| formula | space group | functional | calculated band-gap energy [eV] |
|---|---|---|---|
| Ca3Al2O6 (tricalcium aluminate) | R-3, no. 148 | r2SCAN+rVV10 | 4.2 |